DFT results

Task: estimate the LAK ΔSCF on r2SCAN geometries result for the metal atom (of those within 4 Å) whose 1s level changes most at an O vacancy (charge +2) in amorphous InGaZnO4 with a low mass density of 5.24 g cm⁻³ (remark: not checked against measurements; a learned potential made the glass; some sites include a lasting rearrangement of the glass).
Answer: scatter (1σ) of the core-level Ga 2p binding-energy shift (over 7 sites where that is Ga) 0.66 eV